Q: What does r²SCAN on HSE06 geometries give for technetium at the silicon position (TcSi) in 4H-SiC (P6_3mc) (4H polytype, charge 0, spin 1/2, on the quasi-cubic site of Si, about C1 symmetry, nucleus: Si with 4 C at 1.88 to 1.90 Å, 3.04 Å from the atom with the most spin)?
A: The local spin population from Voronoi analysis is 0.008 electrons.

Task: estimate the r²SCAN on HSE06 geometries result for a manganese substitutional (MnGe) in Ge (at the measured lattice, charge -2, spin 5/2, about Td symmetry, nucleus: Ge with 3 Ge at 2.43 to 2.44 Å and 1 Mn at 2.46 Å, 2.46 Å from the atom with the most spin, mean of 4 alike).
Answer: local spin population from Voronoi analysis 0.005 electrons

Task: estimate the hybrid DFT (HSE06) result for the zirconium-potassium pair (Zr_Si–K_i) in alpha-quartz SiO2 (charge 0, spin 1/2, about C1 symmetry, nucleus: Si with 4 O at 1.58 to 1.63 Å, 3.23 Å from the atom with the most spin) (remark: this charge is never the stable one).
Answer: local spin population from Voronoi analysis 0.004 electrons, s-projected spin magnetization within the atom's PAW sphere 0.001 electrons, l = 1 component of the spin population in the atom's PAW sphere 0.001 electrons and atomic d spin population ρ_d (PAW sphere) 0.001 electrons

Q: What does hybrid DFT (HSE06) give for the yttrium-zirconium pair (YHf–ZrHf) in o-HfO2 (Pca2_1) (charge 0, spin 1/2, about C1 symmetry, nucleus: Hf with 7 O at 2.08 to 2.21 Å, 2.13 Å from the atom with the most spin) (remark: the electron may be partly the host's own)?
A: The local spin population from Voronoi analysis is -0.008 electrons, the l = 1 component of the spin population in the atom's PAW sphere is -0.001 electrons and the atomic d spin population ρ_d (PAW sphere) is -0.008 electrons.